Crystal, System, Method, Remark, Stable charge with the Fermi level at the VBM of Si0.75Ge0.25 [e], Stable charge with the Fermi level at the CBM of Si0.75Ge0.25 [e]
Ge monovacancy in the vicinity of the Si0.75Ge0.25(110)/SiO2 interface with Si0.75Ge0.25 epitaxially strained to Si, "in the Si0.75Ge0.25, 6.8 Å away from interface 1, site bonded to 1 germanium and 3 silicon atoms", HISS, one site in one model; shallow levels aren't counted; a nearby site is lower; a lower state of another sort isn't counted, 0.00, -2